Computed values

crystal, system, theory, remark, result
amorphous In-Zn oxide (In:Zn = 1:1), "O atom (bonded to 3 In; to 4 In without the defect; 2.15 Å from the defect) at an O vacancy (charge +2; the missing O was bonded to 4 In; nearest metals In at 2.1 Å, In at 2.3 Å, In at 2.3 Å, In at 2.6 Å and Zn at 3.0 Å)", HSE06 on r2SCAN geometries, such values missed their lab check; a learned potential made the glass, nuclear quadrupole coupling constant C_Q of ¹⁷O 4.50 MHz
"a-InGaZnO4 (low density, 4.75 g/cc)", "O atom (bonded to 1 In, 1 Ga and 1 Zn; 2.97 Å from the defect) at an O vacancy (charge +2; the missing O was bonded to 2 In and 1 Ga; nearest metals Ga at 1.7 Å, In at 2.5 Å, In at 2.7 Å, Zn at 3.1 Å and In at 3.4 Å)", DFT (r2SCAN), such values missed their lab check; a learned potential made the glass, nuclear quadrupole coupling constant C_Q of ¹⁷O 4.61 MHz; asymmetry parameter η of the electric field gradient tensor 0.54
non-crystalline In–Ga–Zn oxide with [In]:[Ga]:[Zn] = 4:2:3, "O atom (bonded to 3 In and 1 Zn at 1.91 to 2.25 Å), quenched sample no. 1, free of defects", r2SCAN with semicore states, such values missed their lab check; a learned potential made the glass, nuclear quadrupole coupling constant C_Q of ¹⁷O -2.51 MHz
non-crystalline In–Ga–Zn oxide with [In]:[Ga]:[Zn] = 1:4:1, "O atom (bonded to 1 In, 1 Ga and 2 Zn at 1.85 to 2.28 Å), quenched sample no. 1, free of defects", DFT (r2SCAN), such values missed their lab check; a learned potential made the glass, nuclear quadrupole coupling constant C_Q of ¹⁷O -3.11 MHz; asymmetry parameter η of the electric field gradient tensor 0.89